First-principles data

trigonal indium gallium nitride In5GaN6 (P31m, No. 157)
functional: PBEsol
elastic constant C44: 53.05 GPa
Poisson's ratio (Hill average): 0.316
Vickers hardness (empirical estimate): 9.045 GPa
longitudinal speed of sound in a polycrystal: 5.702 km/s
transverse speed of sound in a polycrystal: 2.958 km/s
elastic Debye temperature: 402.2 K

anatase (TiO2)
functional: optB86b-vdW
calculated band gap: 2.04 eV
experimental value: band gap = 3.2 eV (anatase)